Crystal & Space group & Case & Functional & Remark & Result \\
\hline
Li2CdSb(211) slab & Fm-3m & - & r²SCAN+rVV10 & - & surface energy per unit area 0.59 J/m² \\
Cu2CdSnSe2S2 & C2 & F_i center & the study of a defect (r²SCAN, against HSE06's band edges) & - & defect formation enthalpy at mid-gap EF under the growth conditions most favourable to the defect 1.20 eV; interstitial E_f at EF = Eg/2 (elemental chemical potential) -2.14 eV \\
Ca4S3 & R-3m & - & r²SCAN+rVV10 & - & E_form -2.09 eV/atom \\
Sc3SbTe2 & C2/m & - & r²SCAN+rVV10 & - & density ρ 5.62 g/cm3; energy relative to competing phases 41 meV atom⁻¹; E_coh per atom 4.68 eV/atom; Fermi-level density of states 0.57 per eV per atom \\
BaB4S7 & Pmn21 & (101) surface & DFT-r2SCAN & may be polar & surface energy per unit area 0.53 J/m² \\
AgCdGaTe3 & Cm & - & DFT-r2SCAN & - & E_form -0.40 eV/atom \\
La24Ga7TiO48 & Cm & - & r²SCANh & the magnetic order is undecided & maximum local magnetic moment 0.56 μ_B; μ_0M_s 0.01 T \\
mercury(II) metavanadate (HgV2O6) & Pbcn & (010) slab & DFT-r2SCAN & - & ionization potential 8.10 eV \\